| Compound | Space group | observed | Method | Result |
|---|---|---|---|---|
| orthorhombic ScOCl (scandium oxychloride) | Pmmn | - | r²SCAN | electron effective mass for density of states calculations 4.46 m_e; electron effective mass in the lightest direction 0.88 m_e; interband spacing to the next-higher band at the electron band edge 0.11 eV; hole density-of-states effective mass 3.05 m_e; effective hole mass m_h* along the direction of smallest mass 1.25 m_e; hole effective mass in the heaviest direction 5.68 m_e |
| K2PbO2 | P-1 | - | r²SCAN+rVV10 | electron effective mass for density of states calculations 0.93 m_e; electron effective mass in the lightest direction 0.51 m_e; largest principal value of the conduction-band effective mass tensor 1.53 m_e; interband spacing to the next-higher band at the electron band edge 0.87 eV; hole density-of-states effective mass 5.13 m_e; effective hole mass m_h* along the direction of smallest mass 2.13 m_e |
| orthorhombic SnLiI3 | Imm2 | - | r²SCAN+rVV10 | electron effective mass for density of states calculations 1.62 m_e; electron effective mass in the lightest direction 0.07 m_e; interband spacing to the next-higher band at the electron band edge 1.31 eV; hole density-of-states effective mass 1.82 m_e; effective hole mass m_h* along the direction of smallest mass 0.21 m_e; hole effective mass in the heaviest direction 2.08 m_e |
| tetragonal CrTlF4 | P4/mmm | - | r²SCAN | electron effective mass for density of states calculations 2.88 m_e; electron effective mass in the lightest direction 0.75 m_e; interband spacing to the next-higher band at the electron band edge 0.90 eV; hole density-of-states effective mass 15.32 m_e; effective hole mass m_h* along the direction of smallest mass 7.93 m_e; hole effective mass in the heaviest direction 20.8 m_e |
| tetragonal ZnLi2S2 | P-4m2 | - | r²SCAN+rVV10 | electron effective mass for density of states calculations 0.35 m_e; electron effective mass in the lightest direction 0.36 m_e; largest principal value of the conduction-band effective mass tensor 0.41 m_e; interband spacing to the next-higher band at the electron band edge 0.14 eV; hole density-of-states effective mass 2.21 m_e; effective hole mass m_h* along the direction of smallest mass 0.78 m_e |
| rhombohedral Li8PbO6 (octalithium plumbate) | R-3 | - | r²SCAN | electron effective mass for density of states calculations 0.75 m_e; electron effective mass in the lightest direction 0.69 m_e; largest principal value of the conduction-band effective mass tensor 0.83 m_e; interband spacing to the next-higher band at the electron band edge 4.85 eV; hole density-of-states effective mass 10.06 m_e; effective hole mass m_h* along the direction of smallest mass 1.99 m_e |
| orthorhombic BiI3 (bismuth triiodide) | Cmcm | - | r²SCAN+D4 | electron effective mass for density of states calculations 2.55 m_e; smallest vertical gap to the next band up among states near the conduction band edge 0.00 eV; electron effective mass in the lightest direction 0.61 m_e; largest principal value of the conduction-band effective mass tensor 2.75 m_e; interband spacing to the next-higher band at the electron band edge 0.05 eV; hole density-of-states effective mass 2.78 m_e |
| thortveitite-type calcium pyroarsenate | - | - | r²SCAN | electron effective mass for density of states calculations 0.53 m_e; electron effective mass in the lightest direction 0.42 m_e; largest principal value of the conduction-band effective mass tensor 0.62 m_e; interband spacing to the next-higher band at the electron band edge 2.75 eV; hole density-of-states effective mass 5.31 m_e; effective hole mass m_h* along the direction of smallest mass 2.81 m_e |
| orthorhombic Ag3LiO2 | Ibam | - | r²SCAN | electron effective mass for density of states calculations 1.145 m_e; electron effective mass in the lightest direction 1.046 m_e; largest principal value of the conduction-band effective mass tensor 1.291 m_e; interband spacing to the next-higher band at the electron band edge 0.60 eV; hole density-of-states effective mass 0.908 m_e; effective hole mass m_h* along the direction of smallest mass 0.377 m_e |
| Lu2Cr4GaAl | R-3m | - | r²SCAN+rVV10 | electron effective mass for density of states calculations 1.90 m_e; electron effective mass in the lightest direction 0.46 m_e; largest principal value of the conduction-band effective mass tensor 0.47 m_e; interband spacing to the next-higher band at the electron band edge 0.57 eV; hole density-of-states effective mass 1.47 m_e; effective hole mass m_h* along the direction of smallest mass 0.77 m_e |
| tetragonal BeZnTe2 | I-42d | - | r²SCAN | electron effective mass for density of states calculations 0.745 m_e; electron effective mass in the lightest direction 0.27 m_e; largest principal value of the conduction-band effective mass tensor 1.65 m_e; interband spacing to the next-higher band at the electron band edge 0.56 eV; hole density-of-states effective mass 1.31 m_e; effective hole mass m_h* along the direction of smallest mass 0.472 m_e |
| rhombohedral NbBa2SbO6 | R3 | - | r²SCAN | electron effective mass for density of states calculations 1.25 m_e; electron effective mass in the lightest direction 1.05 m_e; largest principal value of the conduction-band effective mass tensor 1.52 m_e; interband spacing to the next-higher band at the electron band edge 0.38 eV; hole density-of-states effective mass 1.34 m_e; effective hole mass m_h* along the direction of smallest mass 0.83 m_e |
| monoclinic CuGeSiP3 | Cc | - | r²SCAN+rVV10 | electron effective mass for density of states calculations 0.90 m_e; electron effective mass in the lightest direction 0.18 m_e; largest principal value of the conduction-band effective mass tensor 3.55 m_e; interband spacing to the next-higher band at the electron band edge 0.70 eV; hole density-of-states effective mass 1.52 m_e; effective hole mass m_h* along the direction of smallest mass 0.18 m_e |
| orthorhombic CrRb2Se2 | Immm | - | r²SCAN+rVV10 | electron effective mass for density of states calculations 0.79 m_e; electron effective mass in the lightest direction 0.51 m_e; largest principal value of the conduction-band effective mass tensor 1.15 m_e; interband spacing to the next-higher band at the electron band edge 0.87 eV; hole density-of-states effective mass 8.88 m_e; effective hole mass m_h* along the direction of smallest mass 0.93 m_e |
| orthorhombic Cu2Ge4SiSe7 | Imm2 | - | r²SCAN | electron effective mass for density of states calculations 0.80 m_e; electron effective mass in the lightest direction 0.17 m_e; largest principal value of the conduction-band effective mass tensor 2.33 m_e; interband spacing to the next-higher band at the electron band edge 1.30 eV; hole density-of-states effective mass 0.97 m_e; effective hole mass m_h* along the direction of smallest mass 0.40 m_e |
| IrTe6I3 | R-3c | - | r²SCAN+D4 | electron effective mass for density of states calculations 0.71 m_e; smallest vertical gap to the next band up among states near the conduction band edge 0.36 eV; electron effective mass in the lightest direction 0.17 m_e; largest principal value of the conduction-band effective mass tensor 0.49 m_e; interband spacing to the next-higher band at the electron band edge 0.61 eV; hole density-of-states effective mass 2.29 m_e |
| Sn3Se2I2 | R-3m | - | r²SCAN | electron effective mass for density of states calculations 0.28 m_e; electron effective mass in the lightest direction 0.30 m_e; largest principal value of the conduction-band effective mass tensor 0.35 m_e; interband spacing to the next-higher band at the electron band edge 0.82 eV; hole density-of-states effective mass 0.16 m_e; effective hole mass m_h* along the direction of smallest mass 0.13 m_e |
| CaThAs2 | R-3m | - | r²SCAN+rVV10 | electron effective mass for density of states calculations 0.81 m_e; electron effective mass in the lightest direction 0.28 m_e; largest principal value of the conduction-band effective mass tensor 0.29 m_e; interband spacing to the next-higher band at the electron band edge 1.99 eV; hole density-of-states effective mass 0.94 m_e; effective hole mass m_h* along the direction of smallest mass 0.57 m_e |
| TlLaSe2 | P63/mmc | - | r²SCAN+rVV10 | electron effective mass for density of states calculations 3.35 m_e; electron effective mass in the lightest direction 1.12 m_e; largest principal value of the conduction-band effective mass tensor 2.21 m_e; interband spacing to the next-higher band at the electron band edge 0.06 eV; hole density-of-states effective mass 0.39 m_e; effective hole mass m_h* along the direction of smallest mass 0.27 m_e |
| orthorhombic AgLi3S2 | Ibam | - | r²SCAN+rVV10 | electron effective mass for density of states calculations 0.67 m_e; electron effective mass in the lightest direction 0.42 m_e; largest principal value of the conduction-band effective mass tensor 0.44 m_e; interband spacing to the next-higher band at the electron band edge 0.65 eV; hole density-of-states effective mass 0.64 m_e; effective hole mass m_h* along the direction of smallest mass 0.35 m_e |
| rock salt cadmium sulfide | Fm-3m | CdS (phase not stated): electron mass 0.21 m_e (weighted average over directions); CdS (wurtzite, P63mc): hole mass 0.8 m_e | r²SCAN | electron effective mass for density of states calculations 0.51 m_e; electron effective mass in the lightest direction 0.235 m_e; largest principal value of the conduction-band effective mass tensor 0.235 m_e; interband spacing to the next-higher band at the electron band edge 5.00 eV; hole density-of-states effective mass 10.348 m_e; effective hole mass m_h* along the direction of smallest mass 0.517 m_e |
| monoclinic Al4GaSb5O20 | C2/m | - | r²SCAN | electron effective mass for density of states calculations 0.31 m_e; electron effective mass in the lightest direction 0.27 m_e; largest principal value of the conduction-band effective mass tensor 0.39 m_e; interband spacing to the next-higher band at the electron band edge 2.21 eV; hole density-of-states effective mass 1.38 m_e; effective hole mass m_h* along the direction of smallest mass 1.06 m_e |
| monoclinic CrS (chromium(II) sulfide) | C2/c | - | r²SCAN | electron effective mass for density of states calculations 0.79 m_e; electron effective mass in the lightest direction 0.24 m_e; largest principal value of the conduction-band effective mass tensor 1.12 m_e; interband spacing to the next-higher band at the electron band edge 0.68 eV; hole density-of-states effective mass 3.31 m_e; effective hole mass m_h* along the direction of smallest mass 0.64 m_e |
| monoclinic TaHfCuS5 | P21/m | - | r²SCAN+rVV10 | electron effective mass for density of states calculations 1.23 m_e; electron effective mass in the lightest direction 0.21 m_e; interband spacing to the next-higher band at the electron band edge 0.10 eV; hole density-of-states effective mass 2.03 m_e; effective hole mass m_h* along the direction of smallest mass 0.50 m_e; hole effective mass in the heaviest direction 45.12 m_e |
| monoclinic NaSbSe2 | C2/c | - | r²SCAN | electron effective mass for density of states calculations 1.27 m_e; electron effective mass in the lightest direction 0.20 m_e; largest principal value of the conduction-band effective mass tensor 4.70 m_e; interband spacing to the next-higher band at the electron band edge 0.14 eV; hole density-of-states effective mass 0.40 m_e; effective hole mass m_h* along the direction of smallest mass 0.26 m_e |
| trigonal Ca2SrSb2 | P-3m1 | - | r²SCAN+rVV10 | electron effective mass for density of states calculations 1.48 m_e; electron effective mass in the lightest direction 0.57 m_e; largest principal value of the conduction-band effective mass tensor 0.98 m_e; interband spacing to the next-higher band at the electron band edge 1.12 eV; hole density-of-states effective mass 0.94 m_e; effective hole mass m_h* along the direction of smallest mass 0.28 m_e |
| ilmenite sodium antimonate | R-3 | - | r²SCAN | electron effective mass for density of states calculations 0.42 m_e; electron effective mass in the lightest direction 0.37 m_e; largest principal value of the conduction-band effective mass tensor 0.57 m_e; interband spacing to the next-higher band at the electron band edge 3.31 eV; hole density-of-states effective mass 20.78 m_e; effective hole mass m_h* along the direction of smallest mass 9.12 m_e |
| orthorhombic Al3LiCO3 | Cmc21 | - | r²SCAN | electron effective mass for density of states calculations 0.39 m_e; electron effective mass in the lightest direction 0.39 m_e; largest principal value of the conduction-band effective mass tensor 0.41 m_e; interband spacing to the next-higher band at the electron band edge 1.72 eV; hole density-of-states effective mass 5.85 m_e; effective hole mass m_h* along the direction of smallest mass 2.04 m_e |
| hexagonal Tl3AsO4 (thallium(I) arsenate) | P63 | - | r²SCAN | electron effective mass for density of states calculations 0.41 m_e; electron effective mass in the lightest direction 0.38 m_e; largest principal value of the conduction-band effective mass tensor 0.49 m_e; interband spacing to the next-higher band at the electron band edge 0.94 eV; hole density-of-states effective mass 4.98 m_e; effective hole mass m_h* along the direction of smallest mass 1.25 m_e |
| monoclinic YNaI4 | P2/m | - | r²SCAN | electron effective mass for density of states calculations 3.48 m_e; electron effective mass in the lightest direction 0.35 m_e; interband spacing to the next-higher band at the electron band edge 1.26 eV; hole density-of-states effective mass 3.22 m_e; effective hole mass m_h* along the direction of smallest mass 0.59 m_e; hole effective mass in the heaviest direction 22.36 m_e |
| hexagonal KGeP | P63mc | - | r²SCAN+rVV10 | electron effective mass for density of states calculations 1.26 m_e; electron effective mass in the lightest direction 0.25 m_e; largest principal value of the conduction-band effective mass tensor 0.77 m_e; interband spacing to the next-higher band at the electron band edge 0.45 eV; hole density-of-states effective mass 1.22 m_e; effective hole mass m_h* along the direction of smallest mass 0.16 m_e |
| Cr2S2ICl | Pmm2 | - | r²SCAN+rVV10 | electron effective mass for density of states calculations 3.20 m_e; electron effective mass in the lightest direction 0.22 m_e; largest principal value of the conduction-band effective mass tensor 48.03 m_e; interband spacing to the next-higher band at the electron band edge 0.03 eV; hole density-of-states effective mass 1.65 m_e; effective hole mass m_h* along the direction of smallest mass 0.70 m_e |